Task: estimate the rVV10 result for ZnRh2Ir (I-4m2).
Answer: density of states within about 0.2 eV of the Fermi level 0.691 states/eV per atom and mean Fermi velocity 3.535 10⁵ m/s

Task: estimate the DFT-HSE06 result for BeTlBr3 (C2/m).
Answer: lattice constant a 11.75 Å, lattice constant b 9.346 Å, lattice constant c 5.887 Å, density 4.678 g/cm³, mean distance to the nearest neighbour 2.389 Å and β of the conventional cell 95.75 °

Q: What does DFT-HSE06 give for a (11-20)-oriented AlCu7 surface (R-3m) (thickness t = 6.4 Å)?
A: The theoretical band gap is 0.0 eV.

Task: estimate the HISS result for a (110) film of Rh5Ni (about 8 Å thick ({100} on the underlying cubic axes), with Pt for the outermost Ni).
Answer: theoretical band gap 0.0 eV

Task: estimate the HISS result for a 2D form of Ga2TeSe.
Answer: ionization energy 6.2 eV

Task: estimate the DFT-r2SCAN result for a slab cut parallel to the (10-10) plane of Al3Pd2RhHf3 (about 12 Å thick, orientation given in the ordered crystal's axes, with lithium in place of the outermost palladium).
Answer: density of states within about 0.2 eV of the Fermi level 0.780 states/eV per atom

Q: What does DFT-r2SCAN give for SnGe4C (Cm)?
A: The lattice constant a is 12.82 Å, the lattice constant b is 3.823 Å, the lattice constant c is 5.490 Å, the density is 5.730 g/cm³, the mean distance to the nearest neighbour is 2.207 Å and the β of the conventional cell is 114.8 °.

Task: estimate the HSE12s result for Mn incorporated on the Ti sublattice in NiAs-type TiSe (1 of 18 replaced) (remark: doubtful).
Answer: net spin moment of the cell 16.62 μB and largest spin moment on one atom 4.442 μB

Task: estimate the DFT-HSE06 result for a neutral Sn-on-Ga antisite defect (4-fold site) in SnGa5Ba5 (P-6m2) (33-site supercell).
Answer: density of states within about 0.4 eV of the Fermi level 0.275 states/eV per atom

Task: estimate the DFT-PBEsol result for a neutral As vacancy (next to 2 Al and 2 In) in Al2Ga2In3As7 (I-4m2) (28-atom cell, μi = μi(pure element)).
Answer: formation energy 2.8 eV

Task: estimate the HISS result for a neutral Ti-on-Zr antisite defect in a sheet of TiZrI4 (36-site supercell) (remark: doubtful: the cells may be in different spin or electronic states, so their differences needn't come from the stated change).
Answer: theoretical widest gap near the Fermi level 0.434 eV

Task: estimate the HISS result for Ga2ZnPt2 (P4/mbm).
Answer: theoretical band gap 0.0 eV